ScCuSn (F-43m) was studied in PBEsol, where its bulk resistivity at room temperature equals 29.7 μΩ-cm. Within PBEsol with the coupling to phonons, Li3Pb (#225) is found to have a γ of 4.42 mJ/(mol K²). Within the Wannier-Mott model (on r2SCAN's masses and permittivity), InPS4 (#82) is found to have a Wannier exciton Bohr radius a_X of 8.5 Å and a Wannier-Mott exciton binding energy of 0.156 eV. SrBON (P21/c) was studied in r2SCAN, where its magnetization M equals 0.00 Bohr magnetons per atom.